Computed values

compound & space group & case & functional & remark & result \\
\hline
alpha-quartz SiO2 & P3221 & Al on Si's site next to C on Si's site, charge -1, C1 symmetry, local vibrational mode: the 3rd highest of 5, in a phonon gap & DFT (r2SCAN) & its lab check passed, but had no case like this & harmonic isotope shift ν(¹³C) − ν(¹²C) for substitution of the defect C atom -13.2 cm^-1 \\
diamond cubic silicon & Fd$\bar{3}$m & B$_{\mathrm{Si}}$-F$_{\mathrm{i}}$ complex, charge 0, C1 but nearly Cs symmetry, local vibrational mode: the 4th highest of 4, shared by the defect's B and F & DFT (r2SCAN) & - & Δω$_{harm}$ (¹¹B→¹⁰B at defect B) 3.2 cm^-1; Δω$_{harm}$ (²⁸Si→³⁰Si, one Si at 1.74 Å from defect F) -2.0 cm^-1 \\
m-hafnium dioxide & - & H$_{\mathrm{i}}$-O$_{\mathrm{i}}$ complex, charge -1, C1 symmetry, local vibrational mode: the highest of 3, mainly a stretch of O-H & DFT (r2SCAN) & - & deuterium isotopic shift Δν in the harmonic approximation (D substituted for the defect H) -994.9 cm^-1; harmonic frequency ratio r = ω(H)/ω(D) for deuterium substitution of the defect's hydrogen 1.375; harmonic ¹⁶O → ¹⁸O isotope shift for the defect O atom -11.5 cm^-1 \\
4H-silicon carbide & - & H$_{\mathrm{i}}$-N$_{\mathrm{i}}$ complex, 4H polytype, charge +1, Cs symmetry, local vibrational mode: the 2nd highest of 5, a bend or wag of H across its bond to C & DFT (r2SCAN) & - & deuterium isotopic shift Δν in the harmonic approximation (D substituted for the defect H) -380.6 cm^-1; harmonic frequency ratio r = ω(H)/ω(D) for deuterium substitution of the defect's hydrogen 1.330; harmonic ¹⁴N → ¹⁵N isotope shift for the defect N atom -3.7 cm^-1; change in harmonic vibrational frequency when carbon-13 replaces one carbon-12 atom 1.09 Å from the defect's hydrogen -1.8 cm^-1 \\